Computed values

formula & functional & remark & activation energy for migration of the Ti interstitial or interstitialcy along [101̄1̄] [eV] \\
\hline
Ti diffusing along the (101̄2)[12̄10] STGB of hcp Ru & r2SCAN meta-GGA & this method missed its lab check; may depend on the cell's width & 1.44 \\